DFT results

According to r2SCAN+rVV10, the reaction SnH3* + H* → SnH2* + H2(g) (elimination from an adsorbed fragment; the group's H leaves with the other site's H) at two bonded surface atoms (Ge-SnH3 and Ge-H) on otherwise H-terminated Si(110) (A_cell = 1.25 nm²) (remark: not checked against measurements; the path's product lies well above the lowest) has a reverse barrier from the adsorbed products of 0.19 eV.

At the ωB97M-V//r2SCAN+rVV10 level, CHF3 adsorbed on hydroxylated wurtzite ZnO(0001), with 5.6 bridging OH per nm² (coverage 0.92 per nm², intact) (remark: not checked against measurements; the slab has an unscreened polarization field; a bond of the surface opens) shows a ΔE_ads (negative means binding) of -0.40 eV.

According to r2SCAN on r2SCAN+rVV10 geometries, the reaction Si-O + HCl → Si-Cl + H-O of one molecule with one Si-O bond in amorphous-phase MgSiO3 (scission of one typical 1.6 Å bond, first shell of attacked Si: 4 O, of departing O: 1 Si + 2 Mg, O-centered angles involving this bond 103° and 137°) (remark: the same calculation in r2SCAN+rVV10 missed its lab check on reaction energies; a learned potential made the glass; other bonds change too; the search is unsure in glasses with a metal; the molecule splits at another bond first; counted from a lower form of the glass) has an overall reaction energy from the free gas molecule and guest-free glass to the product (negative if downhill) of 0.66 eV.

At the DFT-HSE06 level, wurtzite ZnO doped with Ce (2.08% of cation sites), charge-compensated by cation vacancies (2.08% of cation sites) (zero external stress, random alloy modelled by one Zn46CeO48 SQS) (remark: not checked against measurements) shows a static k value perpendicular to the c-axis at fixed strain of 9.17 and a static k value along c at fixed strain of 9.67.

At the LAK on r2SCAN geometries level, an O atom (bonded to 4 Zn; 2.84 Å from the defect) at interstitial H (charge -1; as H on metal; nearest metals Zn at 1.6 Å, Zn at 1.7 Å, Zn at 2.7 Å, Zn at 2.9 Å and Zn at 3.0 Å) in amorphous Ga-Zn oxide (Ga:Zn = 1:5) (remark: such values missed their lab check; a learned potential made the glass; usually not the lowest form at this charge; includes a lasting rearrangement of the glass) shows a ¹⁷O quadrupole coupling constant (C_Q) of 2.94 MHz.

According to DFT-r2SCAN, a Zn atom (bonded to 5 O; 3.51 Å from the defect) at interstitial H (charge +1; as a hydroxyl; nearest metals Zn at 2.3 Å, Zn at 2.5 Å, In at 2.8 Å, In at 2.8 Å and In at 3.0 Å) in indium zinc oxide (amorphous, 1 In per 3 Zn) (remark: such values missed their lab check; a learned potential made the glass; includes a lasting rearrangement of the glass) has a ⁶⁷Zn C_Q of 7.4 MHz and an electric field gradient asymmetry parameter of 0.84.

At the LDA + Landauer transport level, Mn substituting for Al at the Σ5 (310)[001] symmetric tilt grain boundary in θ-CuAl2 (solute concentration per unit boundary area: 2.2 nm⁻²) (remark: the same calculation in r2SCAN missed its lab check on pure metals' clean boundaries; may include another fault beside the boundary; what a magnetic solute adds depends strongly on the functional; may not be converged) shows an added area-specific resistance vs. the undoped boundary of 0.22 fΩ m², a Sharvin-corrected specific resistance of 0.651 fΩ m², a mean electron reflection probability of 38.7 % and an area-normalized Landauer conductance of 0.5940 ×10¹⁵ S/m².

According to DFT-r2SCAN, Cl diffusing interstitially in hafnium diboride in P6/mmm (rate-limiting transition state for 3D diffusion, Cl adjacent to 2 B) has a minimum Cl-B distance of 1.67 Å, a separation of the chlorine atom from the closest ideal Cl-neighboring boron lattice site of 1.08 Å and a jump length of Cl of 1.14 Å.

According to DFT-PBEsol, an adsorbed magnesium cluster of 5 atoms on single-layer MoSe2 (most favorable adsorption geometry found, cluster unreacted with the surface) (remark: the same calculation in r2SCAN+rVV10 missed its lab check) has an energy gain per atom on clustering of isolated adatoms (positive if clustering is favourable) of 0.45 eV, a formation energy per atom relative to the bulk metal of 0.84 eV, a mean adsorption energy per atom relative to free atoms (positive = exothermic) of 0.88 eV and a fragmentation energy into adsorbed clusters of 3 and 2 atoms of 0.80 eV.

According to DD-PBE0 on HSE06 geometries, Mg on Si's site next to Si on C's site in 4H-SiC in P63mc (4H polytype, charge +3, spin 1/2, on the quasi-cubic site of C and the quasi-cubic site of Si, about Cs symmetry, nucleus: C with 4 Si at 1.83 to 1.89 Å, 1.83 Å from the atom with the most spin, mean of 2 alike) has a carbon-13 contact hyperfine coupling of 12.5 MHz, a dipolar ¹³C hyperfine coupling constant T (A∥ = a_iso + 2T) of 4.76 MHz and a net unpaired spin inside the atomic Voronoi polyhedron of 0.046 electrons.

At the HSE06 on r2SCAN geometries level, an extra Rh atom in amorphous silicon oxycarbide with 9% C and no H (charge +2, Fermi level at mid-gap, mean over cells' lowest sites) (remark: not checked against measurements; the glass is a bond-switching model) shows a solution energy relative to an isolated Rh atom of 0.56 eV.

At the PBEsol ΔSCF on r2SCAN geometries level, the complex formed by an Y-for-Al substitution and an O-for-N substitution (Y_Al–O_N) in wurtzite aluminum nitride (charge +1, atom: O with 3 Al at 1.89 to 1.92 Å and 1 Y at 2.19 Å, part of the defect) (remark: such values missed their lab check) shows an O 1s core-level shift with respect to O_N in the +1 charge state of -0.37 eV.

At the HSE06 ΔSCF on r2SCAN+rVV10 geometries level, a C atom (bonded to H and 2 C, and to Ga of the surface) of intact adsorbed acetylacetone (enol) on bare GaN(10-10) (coverage 1.01 per nm²) (remark: not checked against measurements; at best metastable, as a reacted form is lower) shows a ΔBE(C 1s) vs. C bonded to H and 2 C in Hacac(g) of -0.91 eV.

At the DFT-r2SCAN level, Pd2Si in P-62m (Fe2P-type structure, in shear on (01-10) along [0001], other stresses relaxed) shows an interatomic distance of the Pd-Pd neighbours stretched most by the load at 0% strain in shear of 2.821 Å, an interatomic distance of the Pd-Pd neighbours stretched most by the load at 1.4% strain in shear of 2.839 Å, an interatomic distance of the Pd-Pd neighbours stretched most by the load at 3.5% strain in shear of 2.870 Å and an interatomic distance of the Pd-Pd neighbours stretched most by the load at 7% strain in shear of 2.926 Å.

At the ωB97X-D3(BJ) level, the gas-phase proton-transfer reaction MoBr4 + N2H4 → Mo(NH2NH)Br3 + HBr shows a S(TS) − S(separated reactants) at 298 K and 1 bar on the triplet path of -162.3 J/(mol K) and a zero-point energy contribution to the activation enthalpy relative to the separated reactants on the triplet pathway of -6.4 kJ mol⁻¹.

According to PBEsol ΔSCF on r2SCAN geometries, the complex formed by an O vacancy and a Zr-for-Sc substitution (V_O–Zr_Sc) in C-type scandium oxide (charge +1, on the Sc site with 6 O at 2.08 to 2.16 Å, atom: Zr with 5 O at 2.06 to 2.15 Å, part of the defect) (remark: such values missed their lab check, which had only other elements) has a Zr 3d core-level shift with respect to Zr_Sc in the +1 charge state of -0.87 eV.

According to DFT-r2SCAN, a Ga atom (with a share of the trapped electrons; neighbours O at 1.87, 1.89 and 2.10 Å; nearest metal Ga at 2.55 Å; 1.47 Å from the defect) at an O vacancy (charge 0; the missing O was bonded to 2 Ga and 1 Zn; nearest metals Ga at 1.5 Å, Ga at 1.7 Å, Ga at 3.5 Å, Ga at 3.6 Å and Zn at 3.6 Å) in gallium zinc oxide (amorphous, 1 Ga per 1 Zn) (remark: not checked against measurements; a learned potential made the glass; includes a lasting rearrangement of the glass; with the core hole its sign may differ) has an initial-state Ga 1s binding energy relative to the average for gallium in the defect-free film of 0.60 eV and an initial-state Ga 1s core-level binding energy shift relative to the same atom in the defect-free structure of 0.35 eV.

At the DFT-HSE06 level, Ca on La's site next to N on O's site in rhombohedral LaAlO3 in R-3c (in its lowest form at each charge) (remark: rough, as the host's stress is far from linear; depends on the cell's size; not checked against measurements) shows a minimum principal component of the elastic dipole tensor, charge state +4, Fermi level at the valence band maximum (positive for expansion) of -1.0 eV, a P2 (principal elastic dipole components ordered P1 ≤ P2 ≤ P3, positive = expansive), q = +4, EF = E_VBM of 20.8 eV and a largest elastic dipole eigenvalue at charge +4, Fermi energy at the valence-band maximum (positive if the lattice expands) of 30.4 eV.

At the DFT-HSE06 level, interstitial H near Si3N4-covered polar faces of GaN (3.7 Å inside GaN from interface 1, where its (0001) Ga face meets Si3N4, bonds to 1 N in charge state +1 and to 2 Ga in charge state -1) (remark: one site in one model; one charge is only metastable; the H stays a proton, with its electrons on the stack's own atoms; this method missed its lab check; includes rebonding) shows a vertical charge transition level above the GaN VBM (charge 0 → +1) of 2.27 eV, a structural relaxation energy after vertical charging, q = 0 to q = +1 of 1.00 eV and a configuration coordinate displacement ΔQ for the +1/0 transition of 2.6 amu^½ Å.

At the DFT-r2SCAN level, TiAl3 in I4/mmm (D022 structure, in tension along [110], other stresses relaxed) (remark: run without spin, though a magnetic state lies lower at the highest stress) shows a tensile Cauchy stress σ at a strain of 1% of 2.68 GPa, a tensile Cauchy stress σ at a strain of 2.5% of 6.26 GPa, a tensile Cauchy stress σ at a strain of 5% of 11.2 GPa, a tensile Cauchy stress σ at a strain of 7.5% of 15.0 GPa, a tensile Cauchy stress σ at a strain of 10% of 17.8 GPa and a tensile Cauchy stress σ at a strain of 12.5% of 19.6 GPa.

According to DFT-r2SCAN, the substitutional-interstitial Cu-C pair (Cu on the Mo site) in molybdenum in Im-3m (cell with 108 lattice sites, defect–defect distance 3.52 Å, 2 bridging host atoms, C 6-fold coordinated to Mo) has a minimum C-Mo distance of 1.95 Å.

According to rev-vdW-DF2, the band of the bend of OH bonded to Si (mixed with the Si-O stretch of OH bonded to Si; motion of the slab's own bonds; the lower in wavenumber of 2 such; 2 modes per cell) at the reacting site before the step O-Hf(C5H5)(OH)2* + H2O → O-Hf(OH)3* + CpH (earlier: HfCp(NMe2)3 binds at O-H and loses NMe2 as HNMe2, then H2O replaces the grafted group's NMe2 with OH, releasing HNMe2 (twice)) on α-cristobalite SiO2(101) with a single-silanol density of 4.9 nm⁻² (1.6 nm² per periodic cell) (remark: such values missed their lab check in r2SCAN+rVV10) has a harmonic band position averaged over modes with intensities as weights of 991 cm-1.

According to DFT-r2SCAN, a free-standing 3.89 nm thick (010) film of HfSi2 in Cmcm (26 atomic layers, both faces Si-terminated and cut 2.10 Å above the next Hf layer, 300 K, current along [001]) (remark: not checked against measurements) has a width-normalised Sharvin conductance GSh/W of 20.2 G₀/nm, an area-specific ballistic conductance G_bal/A of 0.403 ×10¹⁵ S/m², a ballistic G/A as a fraction of the bulk value of 0.965 and a fraction of bulk conductivity at the same constant scattering time of 0.897.

According to optB86b-vdW on r2SCAN geometries, Ta diffusion via vacancies in molybdenum phosphide in P-6m2 (substitutional on the Mo site, paired with V_Mo) (remark: the same calculation in r2SCAN missed its lab check; a structure wasn't relaxed in its final electronic state) has an activation energy of diffusion at a fixed vacancy concentration of 4.01 eV.

According to DFT-r2SCAN, an extra Ru atom in amorphous Y2O3 (charge 0, mean over cells) (remark: not checked against measurements; a learned potential made the glass; an electronic state is unsure; a lower path may be missing) has an overall barrier to travel 10 Å from the most stable position of 2.95 eV.

At the r2SCAN on r2SCAN+rVV10 geometries level, the reaction Al-O + NH3 → Al-NH2 + H-O of one molecule with one Al-O bond in amorphous-phase Al2SiO5 (bond selected as typical, Al–O distance 1.8 Å, first shell of 4 O for the attacked Al and 3 Al for the leaving O, Al–O–Al angles involving the bond 123°, 127°) (remark: not checked against measurements; a learned potential made the glass; other bonds change too; the search is unsure in glasses with a metal) shows a relative energy ΔE of the reactant complex (free gas + empty glass = 0) of 2.29 eV.

According to harmonic transition-state theory on optB88-vdW//rev-vdW-DF2, the reaction Al(CH3)2* → Al(CH3)* + CH3* on Pt(111) (remark: the same calculation in rev-vdW-DF2 missed its lab check on barriers; no saddle, as the path falls straight to the products; a reactant or product has no intact minimum) has a log10(k_rev/s⁻¹) at 300 °C, per site at unit coverages of 8.1.

At the LAK on r2SCAN geometries level, an O atom (bonded to 3 In and 1 Zn; 3.94 Å from the defect) at an O vacancy (charge 0; the missing O was bonded to 3 In; nearest metals In at 1.6 Å, In at 1.9 Å, In at 2.1 Å, In at 3.6 Å and In at 3.6 Å) in amorphous In-Zn oxide (In:Zn = 5:1) (remark: such values missed their lab check; a learned potential made the glass) shows a ¹⁷O quadrupole coupling constant (C_Q) of 3.54 MHz.

According to DFT-r2SCAN, an In atom (bonded to 5 O; to 6 O without the defect; 2.48 Å from the defect) at an O vacancy holding one H (charge -1; as H on metal; the missing O was bonded to 3 In; nearest metals In at 1.7 Å, In at 2.3 Å, In at 2.5 Å, In at 3.0 Å and In at 3.0 Å) in indium zinc oxide (amorphous, 2 In per 1 Zn) (remark: not checked against measurements; a learned potential made the glass; the structure isn't a minimum in HSE06; it may ionize in a larger cell; metals trap two of the electrons, and in HSE06 such forms are almost never as stable as charge +1; without the cell's charged background, about 0.2 eV higher per unit of positive charge; with the core hole its sign may differ) has an initial-state In 1s binding energy relative to the average for indium in the defect-free film of 0.20 eV and an initial-state In 1s core-level binding energy shift relative to the same atom in the defect-free structure of 0.32 eV.

According to r2SCAN+rVV10, the removal of one surface atom as GeH4(g) on Ge(110), with one H on each top Ge atom, after adsorbing 4.4 H per nm² (1.36 nm² cell) (remark: not checked against measurements; a rebuilt layer, which a real surface needn't reach; an upper bound) has a lowest-energy removal cost among the sites examined, any ligands taken off the surface of 0.82 eV.

According to TASK on r2SCAN geometries, InN:Se (P6₃mc) with [Se] = 4.5×10²⁰ cm⁻³ (1.39% of N sites) (periodic charge-neutral doping, pristine r2SCAN lattice constants, SOC not included) (remark: the same calculation in HSE06 missed its lab check) has a calculated electron-induced band gap change in the pristine host (jellium model, equal carrier density) of -0.024 eV, an increase in the optical gap ΔEg,opt (undoped host, equal electron density in jellium) of 1.263 eV, a Drude effective mass of the pure host with as many conduction electrons on a homogeneous positive background of 0.307 m₀ and an unscreened plasma frequency of the undoped host with the same number of electrons in a jellium background of 1.41 eV.

According to HSE06 on r2SCAN+rVV10 geometries, the P21/c monoclinic phase of HfO2 with Sr dopants on 3.12% of cation sites and Mo co-dopants on 3.12% (zero external stress, random alloy modelled by one Hf30SrMoO64 SQS) (remark: not checked against measurements) has a ΔE vs. Pca2_1 of -55.8 meV per formula unit.